amorphous InGaZnO4 of low density (5.53 g/cm³), O atom (bonded to 2 In and 1 Zn; 2.78 Å from the defect) at interstitial H (charge -1; as H on metal; nearest metals In at 2.0 Å, In at 2.0 Å, Zn at 2.4 Å, Zn at 2.9 Å and In at 3.1 Å)
functional: HSE06 on r²SCAN geometries
remark: such values missed their lab check; a learned potential made the glass; usually not the lowest form at this charge
¹⁷O quadrupole coupling constant (C_Q): 5.81 MHz

α-quartz SiO2 (space group P3221), B on Si's site next to P on Si's site, charge 0, atom: B with 3 O at 1.37 to 1.38 Å, part of the defect
functional: r2SCAN
net Bader charge on B in the ground state: 2.41 e